When Nb on Ga's site in InGaZnO4 (P2/m) (Ga and Zn ordered in rows, charge +2, atom: O with 1 Nb at 1.84 Å and 2 Zn at 2.04 Å, 1.8 Å from the defect) is calculated with r²SCAN ΔSCF (remark: such values missed their lab check), the O 1s XPS chemical shift vs. the equivalent site in the defect-free crystal is 1.39 eV, the O 1s BE shift referenced to the mean over O sites in the pristine host is 1.46 eV, the initial-state term of ΔE_B(O 1s) (defective minus perfect crystal, same site) is 1.61 eV and the final-state relaxation contribution to the O 1s BE shift from the perfect-lattice value at the same site is -0.22 eV.